Task: estimate the SevenNet-l3i5 (machine-learned potential) result for the (010) surface plane of ordered In<sub>0.6</sub>Al<sub>0.4</sub>P<sub>0.4</sub>As<sub>0.6</sub> in Cm (d<sub>slab</sub> = 8.3 Å).
Answer: surface energy per unit area 0.59 J m⁻²

Q: What does PET-OMat-S (machine-learned potential) give for the (110) surface plane of ordered Ta<sub>0.5</sub>Nb<sub>0.5</sub>C in P4/mmm (d<sub>slab</sub> = 8.9 Å)?
A: The surface energy per unit area is 1.15 J m⁻².

Task: estimate the DFT-LDA result for the (100) surface plane of TaLiO<sub>3</sub> in Cmcm (d<sub>slab</sub> = 13.2 Å) (remark: doubtful: it includes the strain energy of another functional's geometry).
Answer: surface energy per unit area 0.39 J m⁻²

Q: What does PBE+D3(BJ)-ATM give for the (11-20) surface plane of WZ AlAs (d<sub>slab</sub> = 6.0 Å)?
A: The surface energy per unit area is 0.90 J m⁻².

Q: What does MACE-MPA-0 (machine-learned potential) give for the (110) surface plane of D03 GaFe<sub>3</sub> in Fm-3m (d<sub>slab</sub> = 4.0 Å)?
A: The surface energy per unit area is 1.77 J m⁻².

Q: What does DFT-LDA give for the (010) surface of SnSiO4 in Cmmm (12.9 Å film) (remark: doubtful: it includes the strain energy of another functional's geometry)?
A: The surface energy per unit area is 1.50 J m⁻².

Q: What does r2SCAN meta-GGA give for the (110) surface of AlSb in F-43m (4.4 Å film)?
A: The surface energy per unit area is 0.54 J m⁻².

Task: estimate the DFT (PBEsol) result for the (110) surface plane of zincblende BP (d<sub>slab</sub> = 6.4 Å) (remark: doubtful: it includes the strain energy of another functional's geometry).
Answer: surface energy per unit area 2.16 J m⁻²

Experimentally, SiO2 (quartz, P3121) has a mean surface energy of 0.78 J/m² (powder).
Q: What does r2SCAN meta-GGA give for the (0001) surface plane of α-quartz SiO<sub>2</sub> (d<sub>slab</sub> = 11.0 Å) (remark: doubtful: it includes the strain energy of another functional's geometry)?
A: The surface energy per unit area is 2.51 J m⁻².

Task: estimate the DFT (PBEsol) result for the (110) surface plane of Ag<sub>3</sub>Br<sub>2</sub>I in I4/mmm (d<sub>slab</sub> = 5.8 Å).
Answer: surface energy per unit area 0.14 J m⁻²

Q: What does PET-OMat-S (machine-learned potential) give for the (11-20) surface plane of Ga<sub>2</sub>AsBi in R3m (d<sub>slab</sub> = 4.2 Å)?
A: The surface energy per unit area is 0.28 J m⁻².

Task: estimate the SevenNet-0 (machine-learned potential) result for the (100) surface plane of Al<sub>5</sub>Co<sub>2</sub>Rh<sub>3</sub> in C2/m (d<sub>slab</sub> = 12.0 Å).
Answer: surface energy per unit area 2.26 J m⁻²

Task: estimate the PET-MAD-S 1.6 (machine-learned potential) result for the (110) surface plane of ZnCa<sub>4</sub>O<sub>5</sub> in I4/m (d<sub>slab</sub> = 5.3 Å).
Answer: surface energy per unit area 1.32 J m⁻²

Q: What does optB86b-vdW give for the (101) surface plane of In<sub>2</sub>CdSe<sub>4</sub> in I-42m (d<sub>slab</sub> = 5.3 Å) (remark: doubtful: it includes the strain energy of another functional's geometry)?
A: The surface energy per unit area is 0.55 J m⁻².

Task: estimate the PBE+D3(BJ) result for the (010) surface plane of wurtzite-derived ZnSiN<sub>2</sub> (d<sub>slab</sub> = 9.4 Å) (remark: doubtful: it includes the strain energy of another functional's geometry).
Answer: surface energy per unit area 2.42 J m⁻²

Task: estimate the DFT (PBEsol) result for the (11-20) surface plane of GaLiSe<sub>2</sub> in R3m (d<sub>slab</sub> = 16.2 Å) (remark: doubtful: it includes the strain energy of another functional's geometry).
Answer: surface energy per unit area 0.23 J m⁻²

Q: What does PBEsol+SOC give for the (0001) surface plane of hcp Ru (d<sub>slab</sub> = 4.3 Å) (remark: doubtful: it includes the strain energy of another functional's geometry)?
A: The surface energy per unit area is 2.91 J m⁻².

Q: What does BLYP+D3 give for the (010) surface of ZnAs in Pbca (11.0 Å film)?
A: The surface energy per unit area is 0.91 J m⁻².

Task: estimate the PET-OMAD-S (machine-learned potential) result for the (001) surface plane of WCoP in Pnma (d<sub>slab</sub> = 13.5 Å).
Answer: surface energy per unit area 2.61 J m⁻²

Task: estimate the PET-OMAD-S (machine-learned potential) result for the (010) surface plane of V<sub>2</sub>Hf<sub>2</sub>CN<sub>3</sub> in C2/m (d<sub>slab</sub> = 4.6 Å).
Answer: surface energy per unit area 2.64 J m⁻²

Q: What does RPBE give for the (010) surface of baddeleyite-type NbNO in P21/c (10.0 Å film) (remark: doubtful: it includes the strain energy of another functional's geometry)?
A: The surface energy per unit area is 2.39 J m⁻².

Task: estimate the DFT (PBEsol) result for the (100) surface of NiCu2 in Immm (3.7 Å film).
Answer: surface energy per unit area 2.19 J m⁻²

Task: estimate the DFT (PBEsol) result for the (001) surface plane of paratellurite (TeO<sub>2</sub>) (d<sub>slab</sub> = 9.3 Å).
Answer: surface energy per unit area 0.63 J m⁻²

Q: What does EAM (force field) give for the (010) surface plane of ordered W<sub>0.6</sub>Mo<sub>0.4</sub> in Fmmm (d<sub>slab</sub> = 8.9 Å)?
A: The surface energy per unit area is 2.40 J m⁻².